Computed values

We ran HSE on CrFeO<sub>4</sub>F in C2/c, #15 and found that its calculated smallest valence-to-conduction band separation at the same k-point is 3.30 eV.
When CrMn<sub>2</sub>Te<sub>6</sub> in P-31m, #162 is calculated with HSE, the calculated E<sub>gap</sub> is 0.00 eV.
When Au<sub>2</sub>Ag<sub>3</sub>Pd in P6/mmm, #191 is calculated with r²SCAN, the interband part of Im ε(ω) at a photon energy of 0.5 eV is 47, the interband part of Im ε(ω) at a photon energy of 0.75 eV is 28, the interband part of Im ε(ω) at a photon energy of 1 eV is 22, the interband part of Im ε(ω) at a photon energy of 1.25 eV is 18, the interband part of Im ε(ω) at a photon energy of 1.5 eV is 15 and the interband part of Im ε(ω) at a photon energy of 2 eV is 12.
When InFr<sub>4</sub>SbCl<sub>12</sub> in P4/mmm, #123 is calculated with r2SCAN+rVV10, the average Fr Bader charge is 0.88 e, the average In Bader charge is 1.73 e, the average Sb Bader charge is 2.34 e and the average Cl Bader charge is -0.63 e.
When PdCo<sub>2</sub>Zr<sub>2</sub> in P4/mbm, #127 is calculated with r²SCAN, the interband part of Im ε(ω) at a photon energy of 3 eV is 18 and the interband part of Im ε(ω) at a photon energy of 5 eV is 9.4.
When GdP<sub>5</sub> in P2<sub>1</sub>/m, #11 is calculated with r²SCAN, the EFG V<sub>zz</sub> (Gd) is 10.9 ×10²¹ V/m², the EFG asymmetry (Gd) is 0.34, the magnitude of the Gd quadrupole coupling constant is 334 MHz and the highest pure quadrupole resonance frequency of gadolinium is 170 MHz.
When ScNbO4 in C2/c is calculated with r²SCAN, the bulk modulus is 166 GPa.
We ran r²SCAN on CuPt<sub>2</sub>Pd<sub>8</sub> in C2/m, #12 and found that its average Pd Bader charge is 0.00 e, its average Pt Bader charge is -0.17 e and its average Cu Bader charge is 0.30 e.
When Au<sub>2</sub>LaSi in Cmcm, #63 is calculated with r²SCAN, the average Bader volume of La is 20.7 Å³, the average Bader volume of Au is 23.4 Å³ and the average Bader volume of Si is 16.1 Å³.
We ran r²SCAN on Np2Tc3Ge4 in P21/c and found that its average Np Bader charge is 1.34 e, its average Tc Bader charge is -0.26 e and its average Ge Bader charge is -0.48 e.
When EuMgSi2O6 in C2/c is calculated with r2SCAN shifted to the HSE06 gap, the threshold energy for direct absorption of 1 per micrometer is 4.14 eV, the calculated onset–gap separation (E<sub>onset</sub> − E<sub>gap</sub>) is 1.25 eV, the threshold energy for direct absorption of 10 per micrometer is 4.53 eV, the 589 nm absorption coefficient due to k-conserving transitions is 0.00 per μm and the theoretical maximum power conversion efficiency of a 0.5 μm thick solar cell from direct absorption is 0.9 %.
We ran r²SCAN on NbW2Fe9 in R-3m and found that its Drude plasma frequency is 2.82 eV, its rms band velocity at the Fermi level is 2.06 ×10⁵ m/s, its ρ<sub>0λ</sub> product is 14.7 ×10⁻¹⁶ Ω m², its smallest principal plasma frequency is 2.76 eV, its maximum Drude plasma frequency is 2.85 eV and its resistivity–mean free path product along the best axis is 14.6 ×10⁻¹⁶ Ω m².
When FeNiPt4 in Cmmm is calculated with r²SCAN, the calculated E<sub>gap</sub> is 0.00 eV.
We ran r2SCAN+rVV10 on C<sub>8</sub>H<sub>6</sub>IN<sub>3</sub> in Pna2<sub>1</sub>, #33 and found that its energy above the convex hull is 351 meV per atom, its E<sub>coh</sub> is 4.96 eV/atom, its density is 2.13 g/cm^3 and its formation energy with SOC is 0.121 eV/atom.
We ran r²SCAN on ZnHfPN in R-3m, #166 and found that its EFG V<sub>zz</sub> (Hf) is 3.95 ×10²¹ V/m², its EFG asymmetry (Hf) is 0.00, its magnitude of the Hf quadrupole coupling constant is 322 MHz, its highest pure quadrupole resonance frequency of hafnium is 69.0 MHz, its EFG V<sub>zz</sub> (Zn) is 4.15 ×10²¹ V/m² and its EFG asymmetry (Zn) is 0.00.
When CeP<sub>2</sub>S<sub>6</sub> in P4<sub>2</sub>/m, #84 is calculated with r2SCAN+rVV10, the hole eff. mass (ab plane) is 2.4 mₑ and the hole effective mass along the c axis is 4.8 mₑ.